Computed values

Q: What does r2SCAN meta-GGA give for Ni4MgSb2 (R-3m)?
A: The DOS near EF (about ±0.2 eV) is 0.598 states/eV per atom.